DFT results

At the DFT (LDA) level, perovskite-type CaTiO₃ with 2 Nd and 1 vacancy, both on the Ca sublattice, per 8 formula units (lowest-energy arrangement found, fully relaxed cell, space group Pmm2, pseudocubic a ≤ b ≤ c, monodomain at 0 K, strain held fixed) (remark: the same calculation in r2SCAN+rVV10 missed its lab check; the perovskite cell's tilts and polarity may come from its cation order; the cell is polar, so this may be a frozen ferroelectric's response; r2SCAN+rVV10 overestimates undoped CaTiO3's permittivity) shows a permittivity between fields of ±1 MV/cm (along a) of 118, a polarization induced by 1 MV/cm (along a) of 10.33 μC/cm² and an energy density stored at 1 MV/cm (along a) of 4.59 J/cm³.